DFT results

At the r2SCAN+rVV10 level, C₂₈H₂₈N₂O₈ (P1̄) shows an effective electron mass along a direction 3° from [010] of 6.4 m_e and a mn* at 9° to the bc-plane normal of 44 m_e.

According to r²SCAN, NaGd2F7 (R-3m) has an in-plane (ab) electron effective mass of 41 m_e.